formula	symmetry	case	theory	remark	result
gas-phase reaction Si2Cl6 + H2O → SiCl3(OH) + SiHCl3	-	-	ωB97M(2)//PBE0-D3(BJ)	not checked against measurements; the barrier from the reactants' complex may be much higher	activation enthalpy at 298 K (one step, from separated reactants) 154.0 kJ/mol
near-interfacial V_O defect with one N atom added, a-HfO2 on a-InGa3Zn2O8	-	2.5 Å into the a-InGa3Zn2O8 from interface 1	TASK	one site in one model; a metastable level in HSE06; includes a wider rearrangement of the stack; the same calculation in HSE06 missed its lab check	transition level above valence band of amorphous InGa3Zn2O8 (+3/+2) 1.44 eV; transition level above valence band of amorphous InGa3Zn2O8 (+2/+1) 1.27 eV
the gas-phase reaction Ir(MeCp)(CO)2 → Ir(MeCp)(CO) + CO	-	-	CCSD(T)//PBE0-D3(BJ)	not checked against measurements; a ground state's spin is unsure	bond dissociation enthalpy at 298 K 282.8 kJ/mol
Cl-covered Ge(111)	-	reaction SiH4(g) + Cl* → SiH3* + HCl(g) (exchange with a surface group; the two bonds swap partners) at a surface Ge atom, 1.25 nm² cell	r²SCAN+rVV10	not checked against measurements	adsorption energy before reaction (negative if bound) -0.13 eV; reaction energy (from the separated reactants to the separated products) 0.16 eV; reaction energy (from the separated reactants to the adsorbed products, before desorption) -0.03 eV; desorption energy of the gaseous product 0.18 eV
product complex of the gas-phase protolysis Pt(MeCp)(CH3)3 + HCl → Pt(CH3)3Cl + MeCpH	-	singlet; MeCpH: 1-methylcyclopentadiene	ωB97M-V//ωB97X-D3(BJ)	not checked against measurements	enthalpy at 298 K relative to the separated reactants -27.4 kJ/mol
amorphous mixed oxide of indium, gallium and zinc in the atomic proportions 1:3:6	-	O atom (neighbours Ga at 1.83 Å (which has 4 O), Zn at 1.93 Å (3 O), In at 2.07 Å (5 O); 3.49 Å from the defect) at an O vacancy holding one H (charge 0; as H on metal; the missing O was bonded to 1 In, 1 Ga and 2 Zn; nearest metals Zn at 1.7 Å, Zn at 1.9 Å, Ga at 2.2 Å, In at 2.3 Å and Zn at 2.8 Å)	LAK on r²SCAN geometries	not checked against measurements; a learned potential made the glass; it may ionize in a larger cell; this form is never the stable one in HSE06	isotropic ¹⁷O hyperfine coupling -27.6 MHz; principal ¹⁷O hyperfine value (smallest in size) -21.2 MHz; principal ¹⁷O hyperfine value (middle in size) -21.4 MHz; principal ¹⁷O hyperfine value (largest in size) -40.1 MHz
transition state for the gas-phase protolysis reaction SiF4 + N2H4 → SiF3NHNH2 + HF	-	on the singlet surface	ωB97X-D3(BJ)	-	Si-F distance (breaking bond) 2.12 Å; Si-F Mayer bond order (breaking bond) 0.42; H-N distance (breaking bond) 1.30 Å; H-N Mayer bond order (breaking bond) 0.45; Si-N distance (forming bond) 1.80 Å; Si-N Mayer bond order (forming bond) 1.02
4H-SiC	#186	Si vacancy, 4H stacking, Q = -2 e, electron spin 1, quasi-cubic (k) Si position, symmetry ≈ Cs	HSE06	such values missed their lab check; not fully relaxed; not corrected for spin contamination	zero-field splitting D (spin-spin part only) 1856 MHz; size of the zero-field splitting E (spin-spin part only) 150 MHz
amorphous Si3N4 with surface densities of 4.3 NH2 and 4.3 NH per nm²	-	Mo(CO)6 adsorbed on a full inhibitor layer of CF3COOH (bound by CF3COOH + NH2* → C2O2F3* + NH3; 3.4 per nm²), less one molecule per cell,, supercell area of 1.16 nm²	transition-state theory on rev-vdW-DF2//r²SCAN+rVV10	not checked against measurements; one patch of a glass that a learned potential made; the slab has a lower form; with estimated vibrations	Arrhenius activation energy of molecular desorption (250 °C) 0.41 eV; log10 of the rate constant of molecular desorption in s⁻¹ (150 °C) 11.5; log10 of the rate constant of molecular desorption in s⁻¹ (250 °C) 12.4; log10 of the rate constant of molecular desorption in s⁻¹ (350 °C) 13.1
isolated neutral As–Te atom pair	-	collision: head-on, energy: CM frame, electronic state: lowest found	scalar-relativistic Hartree-Fock	not checked against measurements	distance of closest approach (at 1000 eV) 0.667 Å; distance of closest approach (at 3000 eV) 0.4705 Å
the reaction CCHCHCCHCC* → CCHCHC* + CHCC* on Mo(110)	-	-	harmonic transition-state theory on optB88-vdW//rev-vdW-DF2	the same calculation in rev-vdW-DF2 missed its lab check on barriers	log10 of the forward rate constant in s⁻¹ (200 °C) 1.8; log10 of the forward rate constant in s⁻¹ (300 °C) 3.9; log10 of the forward rate constant in s⁻¹ (400 °C) 5.3; log10 of the backward rate constant in s⁻¹ (300 °C, per site at unit coverages) 1.9
a-HfO2 with an OH site density of 6.7 sites/nm²	-	reaction O-H* + Hf(MeCp)2Me(OMe) → O-Hf(MeCp)2(OMe)* + CH4 (Hf(MeCp)2Me(OMe) = methoxo(methyl)bis(methylcyclopentadienyl)hafnium), 1.19 nm² surface unit cell, gas-phase pressure of 10 Pa	transition-state theory on r²SCAN+rVV10	this method missed its lab check on sticking probabilities; a lower path may exist; one patch of a glass that a learned potential made; with estimated vibrations	Arrhenius activation energy of the reaction from the adsorbed state (250 °C) 0.84 eV; log10 of the prefactor of the reaction from the adsorbed state in s⁻¹ (250 °C) 10.7; log10 of the rate constant of the reaction from the adsorbed state in s⁻¹ (250 °C) 2.5; log10 of the reverse rate constant in s⁻¹ (250 °C) -8.0; log10 of the reaction probability per collision (250 °C) -2.7
amorphous InGaZnO4 (cooled at 3 K/ps)	-	O atom (bonded to 1 In, 1 Ga and 1 Zn; to 2 In, 1 Ga and 1 Zn without the defect; 3.99 Å from the defect) at interstitial H (charge -1; as a hydroxyl; nearest metals Zn at 2.3 Å, Zn at 2.5 Å, In at 2.6 Å, In at 2.6 Å and Ga at 3.0 Å)	r2SCAN	such values missed their lab check; a learned potential made the glass; it may ionize in a larger cell; metals trap two of the electrons, and in HSE06 such forms are almost never as stable as charge +1	quadrupole coupling C_Q of ¹⁷O 5.54 MHz; field-gradient asymmetry η 0.40
bare Ir(111) slab	-	C atom (in C14H17Ru; bonded to H, 2 C and Ru; one of 4 alike) of reacted Ru(EtCp)2 (split into C14H17Ru (on Ir) and H (on Ir)), surface coverage 0.98 nm⁻²	RPBE ΔSCF on r²SCAN+rVV10 geometries	not checked against measurements; other products may be lower; a charge-transfer final state, so the main line may lie higher	core-level C 1s binding-energy shift (relative to C bonded to H, 2 C and Ru in gaseous Ru(EtCp)2, 1.43, 1.43 and 2.18 Å from its heavy neighbours, after adding the adsorbate-free surface's work function) 0.09 eV
ring-C6 adsorbed on Al/Rh-terminated RhAl(110)	-	ring-C6: a ring of bare carbon atoms	rev-vdW-DF2	-	shortest bond from adsorbate C to surface Rh 2.09 Å; shortest bond from adsorbate C to surface Al 2.04 Å; longest C-C bond length within the adsorbate 1.44 Å
h-BN-like Al0.75Sc0.25N with 12.5% In substitution on the cation sublattice, layers constrained to be planar	-	fully relaxed, single Al30Sc12In6N48 SQS	HSE06 on r²SCAN+rVV10 geometries	not checked against measurements	highest filled level relative to the wurtzite phase's (aligned at the anions) 1.09 eV; lowest empty level relative to the wurtzite phase's (aligned at the anions) 0.12 eV